First-principles data

Formula  Space group  Functional  Atomic volume [Å^3/atom]
ScVFe4Si4  Pmc21  DFT-r2SCAN  12.6